First-principles data

## a free-standing (100) film of 6 cation layers cut from polar orthorhombic (Pca21) Hf0.5Zr0.5O2, polar axis c, Hf and Zr in alternate planes, 1×2 cell, bare, doped with 1 Ta for Hf and 1 N for O per 51 Å² cell, dopants in the outermost cation layer at the face with the lower vacuum level before doping
r2SCAN+rVV10 results
remark: this method missed its lab check; the doped film is only metastable; the doped film is only metastable with the dopants in the middle
Ta segregation energy relative to the central layer of the film, negative for favorable segregation: -0.700 eV per Ta

## a free-standing (001) film of 6 cation layers cut from monoclinic (P21/c) ZrO2, 2×1 cell, bare, doped with 1 Ta for Zr and 1 N for O per 54 Å² cell, dopants in the second cation layer
r2SCAN+rVV10 results
remark: this method missed its lab check
Ta segregation energy relative to the central layer of the film, negative for favorable segregation: -0.190 eV per Ta